r²SCAN+rVV10 gives a slab model of the tetragonal HfO2 (112) surface (P42/nmc, free-standing, 8 cation layers) (3 O replaced with 3 NH per face per 36 Å² surface unit cell, indices based on a 3.6 × 3.6 × 5.2 Å unit cell) (remark: not checked against measurements) a surface energy (mean of both faces, relative to the crystal and free NH3 and H2O at 0 K) of 3.1 J m⁻², a relative energy ΔE with the bulk m-phase (P21/c) and isolated NH3 and H2O at 0 K as reference states of 1017.9 meV per cation, an energy of the parent bulk crystal relative to the bulk monoclinic (P21/c) phase of 127.8 meV per cation and an E_sub per O replaced by NH (referenced to the clean slab, NH3 consumed, H2O formed, negative if favored) of 0.794 eV.